Simulation summary

According to PBEsol+SOC, orthorhombic In₂B₃P₅ (space group Imm2, no. 44) has a density of states within about 0.2 eV of the Fermi level of 0.080 states/eV per atom.